DFT results

Q: What does HSE06 give for the point defect Al_Sn in SnSb₂Te₄ (R3̄m, No. 166) (1 in 4)?
A: The computed largest energy gap near the Fermi level is 0.261 eV and the computed HOMO-LUMO gap is 0.000 eV.

Q: What does AM05 give for Zn₃Cu₂PtHf₃ (P6̄2m, No. 189)?
A: The average DOS within approximately ±0.4 eV of the Fermi level is 0.725 states/eV per atom.

Q: What does revTPSS give for Bi substituting for Pb (next to 6 Te) in Pb5STe4 (C2/m) (1 in 15) (remark: doubtful: it includes the strain energy of another functional's geometry)?
A: The substitution energy E_sub is 0.9 eV.

Task: estimate the PET-OMat-S (machine-learned potential) result for PtPd5Cu6 (Cmmm).
Answer: formation energy -0.1 eV/atom